Simulation summary

With HSE, we obtain for Sr5Sn3 in I4/mcm (r2SCAN structure) (remark: the structure isn't fully relaxed; its Fermi surface is small, so slight doping could change this greatly) a product ρλ of resistivity and mean free path (constant mean free path, along a) of 744 ×10⁻¹⁶ Ω m², a product ρλ of resistivity and mean free path (constant mean free path, along c) of 543 ×10⁻¹⁶ Ω m² and a product ρλ of resistivity and mean free path (constant mean free path, from the conductivity's mean over directions) of 663 ×10⁻¹⁶ Ω m².

Calculations on the reaction CH2CH* → CH2C* + H* on Mo/Si-terminated tetragonal MoSi2(110) with harmonic transition-state theory on RPBE//rev-vdW-DF2 yield a log10 of the forward rate constant in s⁻¹ (200 °C) of 7.0, a log10 of the forward rate constant in s⁻¹ (300 °C) of 8.1, a log10 of the forward rate constant in s⁻¹ (400 °C) of 8.9 and a log10 of the backward rate constant in s⁻¹ (300 °C, per site at unit coverages) of 4.8.

With GGA-PBEsol, we obtain for self-diffusion in pure bulk copper (remark: the same calculation in r2SCAN missed its lab check) a formation energy of the Cu vacancy of 1.26 eV and a formation energy of the Cu self-interstitial of 3.63 eV.

With transition-state theory with Eckart tunneling on r²SCAN-D4//ωB97X-D3(BJ), we obtain for the gas-phase oxidative addition Ru(C2H5)Cp(CO) + CH3CH2I → Ru(C2H5)2CpI(CO) (remark: the same calculation in ωB97M-V missed its lab check on rates; may be far slower at low pressure; backside and radical paths weren't searched) a log10 of the rate constant in cm³ molecule⁻¹ s⁻¹ (100 °C, high-pressure limit) of -27.3, a log10 of the rate constant in cm³ molecule⁻¹ s⁻¹ (200 °C, high-pressure limit) of -24.8, a log10 of the rate constant in cm³ molecule⁻¹ s⁻¹ (300 °C, high-pressure limit) of -23.1 and a log10 of the rate constant in cm³ molecule⁻¹ s⁻¹ (400 °C, high-pressure limit) of -21.9.

With RPBE, we obtain for P on the Sc sublattice at the Σ5 (310)[001] symmetric tilt GB of Cu3Au-type Al₃Sc (one segregated atom for every 1.06 nm² of boundary) (remark: not checked against measurements) a Rice-Wang change in the work of separation per solute atom (negative if embrittling) (solute left where the cleavage finds it) of -0.31 eV.

Calculations on an isolated pair of neutral As and Lu atoms (lowest electronic state found, relative to the separate atoms) with scalar-relativistic CCSD(T) (remark: not checked against measurements) yield an interaction energy (2 Å apart) of -0.468 eV and an interaction energy (2.2 Å apart) of -2.177 eV.

Calculations on the process CdCl₂(g) + e⁻ → CdCl(g) + Cl⁺(g) + 2e⁻ with B2GP-PLYP-D3(BJ)//ωB97X-D3(BJ) (remark: not checked against measurements) yield a thermochemical threshold energy at 0 K of 16.69 eV.

With ωB97M-V//ωB97X-D3(BJ), we obtain for gaseous MnOF (name: fluorooxomanganese) a O 2p share of the extra electron's orbital in the relaxed anion of 82 %, a Mn 3d share of the extra electron's orbital in the relaxed anion of 11 %, a share of the extra electron's orbital in the relaxed anion that lies outside the free atoms' occupied shells of 7 % and a root-mean-square radius of the extra electron's orbital in the relaxed anion of 1.3 Å.

With ωB97M-V//ωB97X-D3(BJ), we obtain for gaseous Si(SiMe3)Cl3 (name: trichloro(trimethylsilyl)silane) a change in the cation's energy on relaxing from the neutral's geometry of -0.83 eV.

Calculations on an O atom (neighbours Ga at 1.80 Å (which has 3 O), Ga at 1.86 Å (4 O), In at 2.60 Å (6 O); 2.96 Å from the defect) at an O vacancy (charge +1; the missing O was bonded to 1 In and 2 Ga; nearest metals Ga at 1.8 Å, Ga at 1.9 Å, In at 2.2 Å, Ga at 3.0 Å and Ga at 3.2 Å) in amorphous In-Ga-Zn oxide (In:Ga:Zn = 1:4:1) with r²SCAN (remark: a learned potential made the glass; this form is never the stable one in HSE06) yield a net s spin on the atom (in its PAW sphere) of 0.003 electrons and a net p spin on the atom (in its PAW sphere) of 0.067 electrons.

Calculations on Cr on Ge's site in diamond-cubic Ge in Fd-3m (in its lowest form at each charge) with r²SCAN (remark: one charge would lose its carrier to a band) yield a transition level above valence band (-1/-2) of 0.68 eV, a pressure coefficient of the transition level's height above the valence band (-1/-2) of 27 meV/GPa and a pressure coefficient of the transition level's depth below the conduction band (-1/-2) of 20 meV/GPa. Experimentally, Ge (Fd-3m) has a defect level above the valence band of 0.12 eV (for Cr, double acceptor, second ionization).

With r²SCAN, we obtain for an O atom (bonded to 2 In and 1 Ga; 2.87 Å from the defect) at interstitial H (charge -1; as H on metal; nearest metals In at 1.8 Å, In at 2.0 Å, Ga at 3.2 Å, In at 3.3 Å and Zn at 3.5 Å) in amorphous indium gallium zinc oxide with an atomic ratio of In:Ga:Zn = 10:1:1 (remark: such values missed their lab check; a learned potential made the glass; usually not the lowest form at this charge) a quadrupole coupling C_Q of ¹⁷O of 3.90 MHz and a field-gradient asymmetry η of 0.67.